Calculated properties

We ran r2SCAN on HSE06 geometries on the Be-vacancy pair (Be_Al–V_Al) in AlN (charge -1, spin 3/2, about Cs symmetry, nucleus: Al with 4 N at 1.87 to 1.91 Å, 1.87 Å from the atom with the most spin, mean of 2 alike) (remark: a state with opposed spins is lower; the ground state is unsure; the isotropic part lacks core polarization) and found that its a_iso(²⁷Al) is -10.6 MHz and its ²⁷Al dipolar hyperfine coupling b (A_∥ = a_iso + 2b) is 0.25 MHz.
We ran r2SCAN on HSE06 geometries on F on O's site next to Hf on Al's site in alpha-Al2O3 [R-3c] (charge +1, spin 1/2, about C1 symmetry, nucleus: Al with 6 O at 1.84 to 2.00 Å, 3.61 Å from the atom with the most spin) (remark: the isotropic part lacks core polarization) and found that its a_iso(²⁷Al) is 18.3 MHz and its ²⁷Al dipolar hyperfine coupling b (A_∥ = a_iso + 2b) is 0.96 MHz.